DFT results

With r2SCAN+rVV10, we obtain for C9H6N3O7Tb [P-1] a m*_h (20° off [01−1]) of 4.5 m₀, a m*_h (13° off [110]) of 16 m₀ and a m*_h (14° off [1−1−1]) of 46 m₀. With DFT-r2SCAN, we obtain for Ti2V3Co [R-3m] an absolute value of eQV_zz/h at the vanadium nucleus of 1.16 MHz, a maximum vanadium nuclear quadrupole resonance (NQR) frequency of 0.242 MHz, an electric field gradient V_zz at Co of -1.60 ×10²¹ V/m², a cobalt electric field gradient (EFG) asymmetry parameter of 0.00, an absolute value of eQV_zz/h at the cobalt nucleus of 16.3 MHz and a maximum cobalt nuclear quadrupole resonance (NQR) frequency of 3.49 MHz.